rhodium silicide (RhSi) (Pnma), migration of a lattice Rh atom into a neighboring V_Rh site, jump distance 3.01 Å, fractional displacement (0, -0.5, 0.4); RPBE (remark: not checked against measurements); energy barrier: 3.00 eV
copper (Cu) (Fm-3m), hop of a single Ti impurity into an adjacent Cu vacancy, jump distance 2.53 Å, fractional displacement (0, 0.5, 0.5); RPBE (remark: not checked against measurements); energy barrier: 0.41 eV
aluminum (Al) (Fm-3m), hop of a single In impurity into an adjacent Al vacancy, jump distance 2.83 Å, fractional displacement (0, 0.5, 0.5); RPBE (remark: not checked against measurements); energy barrier: 0.24 eV
Rh (Fm-3m), jump of one solute Re atom into a neighboring Rh vacancy, 2.69 Å jump with fractional vector 0, 0.5, 0.5; DFT (r2SCAN) (remark: not checked against measurements; not relaxed in its magnetic state); energy barrier: 2.71 eV